Calculated properties

At the r2SCAN on HSE06 geometries level, a Si interstitial in diamond cubic Si (charge -1, spin 1/2, about C2v symmetry, nucleus: Si with 4 Si at 2.35 to 2.37 Å, 2.95 Å from the atom with the most spin, mean of 4 alike) (remark: probably depends on the cell's size; sensitive to the k-mesh) shows a net spin on the atom (in its Voronoi cell) of 0.030 electrons.